crystal; symmetry; method; result
hexagonal ReB2; -; r²SCAN+rVV10; formation energy -0.46 eV atom⁻¹
rock-salt YbS; Fm-3m; DFT (r2SCAN); "G_iso 55.5 GPa; tensile modulus (isotropic) 131 GPa; isotropic Poisson ratio ν 0.178; C11 179 GPa; C12 12.1 GPa; C13 12.1 GPa"